Computed values

Zr-doped InGaZnO4 (R3m, 25% of In sites substituted, 3.1×10²¹ cm⁻³), crystal with separate Ga and Zn layers, neutral dopants in a periodic supercell, undoped r2SCAN lattice parameters, without SOC
functional: HSE06 on r²SCAN geometries
remark: this method missed its lab check; the Fermi level is uncertain
Fermi energy referenced to the VBM: 4.841 eV
energy upshift ΔE of the fundamental absorption edge: 1.852 eV

As-doped Ge (Fd-3m, 2.0×10²⁰ cm⁻³, 0.463 at.% substitutional As), non-SOC calculation, ordered array of neutral impurities, host at its undoped r2SCAN lattice constants, conduction band edge defined at L
functional: LAK on r²SCAN geometries
remark: the same calculation in HSE06 missed its lab check; the sampled k-points may miss some valleys
Fermi energy referenced to the VBM: 0.913 eV
energy upshift ΔE of the fundamental absorption edge: 0.134 eV
m*e,opt: 0.158 m0
unscreened plasma energy ħω_p: 1.33 eV

Si-doped InP (F-43m, 3.1×10²⁰ cm⁻³, 1.56% of In sites substituted), ordered neutral dopants, r2SCAN+rVV10 lattice parameters of the pristine host, spin-orbit coupling neglected
functional: TASK on r²SCAN geometries
remark: the same calculation in HSE06 missed its lab check; the band is ill-defined at some k-points; the Fermi level is uncertain; the sampled k-points may miss some valleys
Fermi energy referenced to the VBM: 2.425 eV
energy upshift ΔE of the fundamental absorption edge: 0.682 eV

GaAs (F-43m) with S on 6.25% of the As sites (1.4×10²¹ cm⁻³), periodic array of neutral dopants, at the undoped r2SCAN lattice, no spin-orbit coupling
functional: r2SCAN
remark: the same calculation in HSE06 missed its lab check; the Fermi level is uncertain; the sampled k-points may miss some valleys
Fermi energy referenced to the VBM: 1.788 eV
energy upshift ΔE of the fundamental absorption edge: 0.947 eV

Bi-doped SiGe (F-43m, 6.25% of Ge sites substituted, 1.5×10²¹ cm⁻³), ordered alloy supercell, periodic charge-neutral doping, pristine r2SCAN lattice constants, SOC not included
functional: TASK on r²SCAN geometries
remark: the same calculation in HSE06 missed its lab check; the Fermi level is uncertain; the sampled k-points may miss some valleys
Fermi energy referenced to the VBM: 1.323 eV

bulk SnO2 (P42/mnm) in which Nb substitutes for 6.25 mol% of the Sn (dopant density 1.7×10²¹ cm⁻³), periodic dopants in charge state q = 0, undoped lattice parameters from r2SCAN, w/o SOC
functional: LAK on r²SCAN geometries
remark: the same calculation in HSE06 missed its lab check; dopant states pin the Fermi level, so the carrier count is an estimate
Fermi energy referenced to the VBM: 2.730 eV
energy upshift ΔE of the fundamental absorption edge: 0.586 eV

SnO2 (P42/mnm) with F on 2.08% of the O sites (1.1×10²¹ cm⁻³), periodic array of neutral dopants, at the undoped r2SCAN lattice, no spin-orbit coupling
functional: HSE06 on r²SCAN geometries
remark: this method missed its lab check
Fermi energy referenced to the VBM: 3.999 eV
energy upshift ΔE of the fundamental absorption edge: 1.364 eV
m*e,opt: 0.382 m0
unscreened plasma energy ħω_p: 2.04 eV

P-doped Ge (Fd-3m, 3.4×10²⁰ cm⁻³, 0.781 at.% substitutional P), non-SOC calculation, ordered array of neutral impurities, host at its undoped r2SCAN lattice constants, conduction band edge defined at L
functional: HSE06 on r²SCAN geometries
remark: this method missed its lab check; the Fermi level is uncertain; the sampled k-points may miss some valleys
Fermi energy referenced to the VBM: 0.969 eV
energy upshift ΔE of the fundamental absorption edge: 0.299 eV